Computed values

Within DD-RSH-CAM, antimony replacing magnesium in rutile MgF₂ (P4₂/mnm, #136) is found to have a distance from the Sb atom to its nearest neighbour, F (charge +3) of 1.85 Å, a displacement of the Sb atom from the lattice site (charge +3) of 0.01 Å, a distance from the Sb atom to its nearest neighbour, F (charge +1) of 2.05 Å, a displacement of the Sb atom from the lattice site (charge +1) of 0.21 Å, a distance from the Sb atom to its nearest neighbour, F (charge 0) of 2.18 Å and a displacement of the Sb atom from the lattice site (charge 0) of 0.01 Å.